* Σ37 (610)[001] symmetric tilt grain boundary in fcc Au: r2SCAN + Landauer transport (remark: this method missed its lab check; a lower structure may exist) specific resistance 0.183 fΩ m², average electron reflection coefficient 13.8 %, Landauer conductance per unit area 0.7556 ×10¹⁵ S/m²
* Σ3 (110)/(114)[11̄0] asymmetric tilt grain boundary in rock-salt HfN: PBEsol + Landauer transport (remark: the same calculation in r2SCAN missed its lab check on pure metals' clean boundaries; may include another fault beside the boundary; a lower structure may exist) specific resistance 1.64 fΩ m², electron reflection coefficient R (mean), (110) side incidence 65.9 %, electron reflection coefficient R (mean), (114) side incidence 64.4 %, Landauer conductance per unit area 0.3963 ×10¹⁵ S/m²
* the (21-34) twin boundary in hcp Hf: PBEsol + Landauer transport (remark: the same calculation in r2SCAN missed its lab check) specific resistance 2.07 fΩ m², average electron reflection coefficient 53.3 %, Landauer conductance per unit area 0.2578 ×10¹⁵ S/m²
* asymmetric 33.6° grain boundary (-2 -13 5)/(-3 -3 2) (Σ33) in L12 Zr3Al: r2SCAN + Landauer transport (remark: this method missed its lab check on pure metals' clean boundaries; a lower structure may exist; may depend on the cell's size) specific resistance 3.03 fΩ m², electron reflection coefficient R (mean), (2̄ 1̄3 5) side incidence 61.2 %, electron reflection coefficient R (mean), (3̄ 3̄ 2) side incidence 60.0 %, Landauer conductance per unit area 0.2002 ×10¹⁵ S/m²
* (112̄6)[11̄00] symmetrical tilt boundary in hexagonal close-packed zirconium: PBEsol + Landauer transport (remark: the same calculation in r2SCAN missed its lab check; a lower structure may exist; may depend on the cell's size) specific resistance 1.89 fΩ m², average electron reflection coefficient 54.0 %, Landauer conductance per unit area 0.2858 ×10¹⁵ S/m²
* (338)/[11̄0] STGB in C11b WSi₂: LAK + Landauer transport (remark: the same calculation in r2SCAN missed its lab check on pure metals' clean boundaries; a lower structure may exist; sensitive to the cell, as the crystal has few channels) specific resistance 20.6 fΩ m², average electron reflection coefficient 74.9 %, Landauer conductance per unit area 0.03633 ×10¹⁵ S/m²
* asymmetric 61.9° grain boundary (1 -5 5)/(-7 -1 1) (Σ17) in A15 Mo3Si: LAK + Landauer transport (remark: the same calculation in r2SCAN missed its lab check on pure metals' clean boundaries; may not be converged) specific resistance 1.78 fΩ m², electron reflection coefficient R (mean), (1 5̄ 5) side incidence 57.7 %, electron reflection coefficient R (mean), (7̄ 1̄ 1) side incidence 59.4 %, Landauer conductance per unit area 0.3290 ×10¹⁵ S/m²
* (101̄5) twin interface of WC (WC structure): PBEsol + spin-orbit coupling + Landauer transport (remark: the same calculation in r2SCAN missed its lab check on pure metals' clean boundaries; a lower structure may exist) specific resistance 13.2 fΩ m², average electron reflection coefficient 75.9 %, Landauer conductance per unit area 0.05744 ×10¹⁵ S/m²
* the Σ51 (551)[1-10] symmetric tilt grain boundary in CsCl-type IrAl: PBEsol + Landauer transport (remark: the same calculation in r2SCAN missed its lab check on pure metals' clean boundaries; may not be converged) specific resistance 6.56 fΩ m², average electron reflection coefficient 68.1 %, Landauer conductance per unit area 0.1037 ×10¹⁵ S/m²